Task: estimate the ωB97X-D3(BJ) result for gaseous LaHCl2⁺ (doublet, cation of: dichlorohydridolanthanum).
Answer: ω_2 (harmonic, 6 modes in ascending order) 76 1/cm, ω_3 (harmonic, 6 modes in ascending order) 105 1/cm, ω_4 (harmonic, 6 modes in ascending order) 397 1/cm, ω_5 (harmonic, 6 modes in ascending order) 398 1/cm and ω_6 (harmonic, 6 modes in ascending order) 581 1/cm